DFT results

Calculations on PtNi3GeSi3 [Pm, #6] ((001) in-plane biaxial strain of +1.2%) with DFT-PBE yield a longest center-to-vertex distance in the Si coordination polyhedron of 2.765 Å and a relative change in the (001) interplanar spacing of -1.281 %.
With DFT-r2SCAN, we obtain for AuSi2N3 [Cmc21] (-1.2% biaxial strain in the (100) plane) a longest center-to-vertex distance in the Si coordination polyhedron of 1.771 Å and a relative change in the (100) interplanar spacing of 0.689 %.
Calculations on NbW2MoSi8 [Cmmm, #65] with DFT-r2SCAN yield a longest center-to-vertex distance in the Si coordination polyhedron of 2.653 Å.
With DFT-PBE, we obtain for SnGeSi4N8 [Pm, #6] ((001) in-plane biaxial strain of +1.5%) a longest center-to-vertex distance in the Si coordination polyhedron of 1.838 Å and a relative change in the (001) interplanar spacing of -1.204 %.
Calculations on SnSi3C2Ge2 [Cmm2] (at 2.5 GPa) with DFT-r2SCAN yield a longest center-to-vertex distance in the Si coordination polyhedron of 1.910 Å and a volumetric change of -2.151 %.
With DFT-PBE, we obtain for TbNi4Si [Cmmm] (-0.5% biaxial strain in the (001) plane) a longest center-to-vertex distance in the Si coordination polyhedron of 2.394 Å and a relative change in the (001) interplanar spacing of 0.365 %.
Calculations on Rb4Si2GeCS2 [Cm, #8] (uniaxial strain ∥ [100]: +1.6%) with DFT-PBE yield a longest center-to-vertex distance in the Si coordination polyhedron of 1.816 Å and an average strain perpendicular to the loading direction of -0.289 %.
With rev-vdW-DF2, we obtain for PbSiCSn [Pmm2, #25] (uniaxial strain ∥ [010]: +2%) a longest center-to-vertex distance in the Si coordination polyhedron of 1.837 Å and an average strain perpendicular to the loading direction of -0.321 %.
With DFT-PBEsol, we obtain for RuNiSi2 [P2_1, #4] (uniaxial strain ∥ [001]: -1.6%) a longest center-to-vertex distance in the Si coordination polyhedron of 2.906 Å and an average strain perpendicular to the loading direction of 0.530 %.
Calculations on SnGeSi2O8 [Cmm2, #35] (uniaxial strain ∥ [100]: +3.6%) with DFT-PBEsol yield a longest center-to-vertex distance in the Si coordination polyhedron of 1.917 Å.
With DFT-PBEsol, we obtain for Ni4SiGe3 [Pm, #6] (uniaxial strain ∥ [001]: +1%) a longest center-to-vertex distance in the Si coordination polyhedron of 2.437 Å and an average strain perpendicular to the loading direction of -0.318 %.
With DFT-PBEsol, we obtain for Ni2GeSi [Pmc2_1, #26] (uniaxial strain ∥ [010]: -1%) a longest center-to-vertex distance in the Si coordination polyhedron of 2.756 Å and an average strain perpendicular to the loading direction of 0.336 %.
With DFT-PBEsol, we obtain for SnSi [Pmma, #51] a longest center-to-vertex distance in the Si coordination polyhedron of 2.591 Å.
With DFT-r2SCAN, we obtain for Hf2ZrNiSi4 [Pm] (+1% uniaxial strain along [010]) a longest center-to-vertex distance in the Si coordination polyhedron of 3.025 Å and an average strain perpendicular to the loading direction of -0.505 %.
With DFT-PBE, we obtain for Pt7NiGeSi7 [Pm, #6] (uniaxial strain ∥ [010]: -1.2%) a longest center-to-vertex distance in the Si coordination polyhedron of 2.928 Å and an average strain perpendicular to the loading direction of 0.433 %.
Calculations on SiGe [Ama2, #40] (uniaxial strain ∥ [100]: -0.8%) with DFT-r2SCAN yield a longest center-to-vertex distance in the Si coordination polyhedron of 2.419 Å and an average strain perpendicular to the loading direction of 0.144 %.
Calculations on Sn2GeSiO8 [Pmmm, #47] (uniaxial strain ∥ [100]: -1.6%) with DFT-PBE yield a longest center-to-vertex distance in the Si coordination polyhedron of 1.986 Å and an average strain perpendicular to the loading direction of 0.613 %.
Calculations on GeSiN2O [Cc, #9] ((010) in-plane biaxial strain of +1.5%) with DFT-PBEsol yield a longest center-to-vertex distance in the Si coordination polyhedron of 1.743 Å and a relative change in the (010) interplanar spacing of -0.706 %.
Calculations on PtNiGeSi [Pmc2_1, #26] ((001) in-plane biaxial strain of +1%) with DFT-PBEsol yield a longest center-to-vertex distance in the Si coordination polyhedron of 2.466 Å and a relative change in the (001) interplanar spacing of -0.965 %.
With DFT-PBE, we obtain for TiGeSi [F222, #22] (uniaxial strain ∥ [001]: +3%) a longest center-to-vertex distance in the Si coordination polyhedron of 2.843 Å and an average strain perpendicular to the loading direction of -0.464 %.
Calculations on HfSiO4 [Cmmm, #65] ((100) in-plane biaxial strain of +1.2%) with DFT-PBE yield a longest center-to-vertex distance in the Si coordination polyhedron of 1.916 Å and a relative change in the (100) interplanar spacing of -0.652 %.
With DFT-r2SCAN, we obtain for wurtzite-derived ZnSiN2 ((001) in-plane biaxial strain of +0.5%) a longest center-to-vertex distance in the Si coordination polyhedron of 1.756 Å and a relative change in the (001) interplanar spacing of -0.220 %.
Calculations on IrPtGeSi [Pm] (+1.5% biaxial strain in the (001) plane) with DFT-PBE yield a longest center-to-vertex distance in the Si coordination polyhedron of 2.963 Å and a relative change in the (001) interplanar spacing of -1.441 %.
With DFT-PBE, we obtain for orthorhombic Sr2Si [Pnma] (+0.75% biaxial strain in the (010) plane) a longest center-to-vertex distance in the Si coordination polyhedron of 3.844 Å and a relative change in the (010) interplanar spacing of -0.533 %.